Calculated properties

NTa2 (P-3m1), freestanding (0001) thin film (t = 2.94 nm), [1-100] transport at 300 K, 18 atomic layers, two Ta-terminated surfaces with an as-cut outer Ta–N interlayer distance of 1.26 Å
functional: PBEsol on rescaled r2SCAN geometries
remark: not checked against measurements
ballistic conductance per unit width: 21.3 G₀/nm
ballistic conductance per unit cross-sectional area: 0.563 ×10¹⁵ S/m²
specific ballistic conductance (G/A) divided by its bulk value: 0.808
ratio of electrical conductivity to that of the bulk for a common constant relaxation time: 0.615

adsorbate-free rutile-type TiO2(110), ordered monolayer of C6H6O (R-OH → RO* + H*, R = phenyl, H* on a surface anion), 2.61 molecules/nm², 1 per cell
functional: optB88-vdW on rev-vdW-DF2 geometries
remark: this kind of calculation missed its lab check; sensitive to the slab's thickness; such changes were mostly too negative
work function shift relative to the uncoated surface, from the vacuum potential step in the absence of band bending: -1.11 eV

tetragonal (P42/nmc) ZrO2 with Ca on 6.25% of the cation sites and compensating vacancies on 3.12% of the O sites, clamped to the polar phase's (001) plane at 0% biaxial strain, in its own lowest orientation, one quasi-random Zr30Ca2O62 cell
functional: r2SCAN+rVV10
remark: the tetragonal cell is distorted, and is tetragonal only on average
effective number of nearest neighbors of Ca: 6.9
mean Ca bond length: 2.377 angstrom
effective number of nearest neighbors of Zr: 6.7
mean Zr bond length: 2.157 angstrom
effective number of nearest neighbors of O: 3.5
mean O bond length: 2.166 angstrom

rock salt MgO, Nb_Mg, charge +1, spin 1, about D4h symmetry, nucleus: O with 6 Mg at 2.08 to 2.11 Å, 4.7 Å from the atom with the most spin, mean of 8 alike
functional: PBEsol on HSE06 geometries
isotropic ¹⁷O hyperfine constant A_iso: -0.61 MHz
axial component of the ¹⁷O hyperfine tensor, (A∥ − A_iso)/2: -0.17 MHz
nuclear quadrupole coupling constant of ¹⁷O: -0.05 MHz
spin density integrated over the atom's Voronoi cell: 0.001 electrons

zinc-blende GaP (F-43m), Pd on Ga's site, charge 0, spin 3/2, about Td symmetry, nucleus: Ga with 4 P at 2.36 Å, 6.67 Å from the atom with the most spin, mean of 12 alike
functional: PBEsol on HSE06 geometries
remark: the ground state is unsure
spin density integrated over the atom's Voronoi cell: 0.000 electrons

Si_i near the SiO2/Si3N4 interface, interface 2, depth 6.6 Å (a-Si3N4), coordinated by 4 N at charge +4 and by 1 H, 2 N, 1 Si at charge -2
functional: DFT (r2SCAN)
remark: one site in one model; a metastable level in HSE06; includes a wider rearrangement of the stack; the defect moves or rebonds away from this site; not converged with the cell's size; its depth differs with its charge; the same calculation in HSE06 missed its lab check
trap energy ET − EV for the -1/-2 transition, with respect to the a-Si3N4 valence band: 2.35 eV

a-InGaO (In:Ga = 1:5), Ga atom (bonded to 5 O at 1.86 to 2.21 Å), pristine, quenched model 8
functional: DFT (r2SCAN)
remark: such values missed their lab check; a learned potential made the glass
⁷¹Ga quadrupolar coupling constant C_Q: -24.4 MHz
electric field gradient asymmetry parameter: 0.88

amorphous phase of In-Ga-Zn-O with 2:3:1 cation stoichiometry, Zn atom (with a share of the trapped electrons; neighbours O at 1.96 and 2.02 Å; H at 1.84 Å; nearest metal Ga at 2.46 Å; 1.58 Å from the defect) at an O vacancy holding one H (charge -1; as H on metal; the missing O was bonded to 1 In, 2 Ga and 1 Zn; nearest metals Zn at 1.6 Å, Ga at 2.0 Å, Ga at 2.1 Å, In at 2.5 Å and Ga at 2.9 Å)
functional: DFT (r2SCAN)
remark: such values missed their lab check; a learned potential made the glass; it may ionize in a larger cell; metals trap two of the electrons, and in HSE06 such forms are almost never as stable as charge +1
C_Q(⁶⁷Zn): 20.6 MHz
electric field gradient asymmetry parameter: 0.71